crystal & case & theory & remark & polar cation–anion offset (out of plane, cation plane no. 7) [Å] & polar cation–anion offset (out of plane, cation plane no. 8) [Å] & polar cation–anion offset (out of plane, cation plane no. 9) [Å] & polar cation–anion offset (out of plane, cation plane no. 10) [Å] & polar cation–anion offset (out of plane, cation plane no. 11) [Å] & polar cation–anion offset (out of plane, cation plane no. 12) [Å] \\
\hline
tetragonal (P4mm) PbTiO$_3$(001) sandwiched between short-circuited Pt(001) electrodes & 17 cation planes thick, ending in PbO, at -1% biaxial strain, fcc Pt strained to fit the film, abrupt single-domain model, planes counted from the interface that the polarization points away from & r2SCAN+rVV10 & not checked against measurements & 0.51 & 0.38 & 0.52 & 0.38 & 0.52 & 0.38 \\
a shorted capacitor of tetragonal (P4mm) BaTiO3 (001) between SrO-ended SrRuO3(001) electrodes & 13 cation planes thick, ending in TiO2, cubic perovskite SrRuO3 strained to fit the film, abrupt single-domain model, planes counted from the interface that the polarization points away from & r2SCAN+rVV10 & not checked against measurements & 0.07 & 0.05 & 0.07 & 0.05 & 0.06 & 0.06 \\